Crystal & System & Theory & Remark & Final-state energy relative to the isolated neutral site and gas-phase H$_2$O [eV] \\
\hline
O vacancy near the interface of SiO$_2$ on the polar faces of GaN & 1.1 Å into the amorphous SiO2 from interface 2, the N face, (000-1), of GaN against SiO2, total charge 0, reaction: Si-Si + H2O → Si-OH + H-Si & RPBE & one path at one site in one model; an end point may not be fully relaxed; the path dips below its end; not checked against measurements & 0.99 \\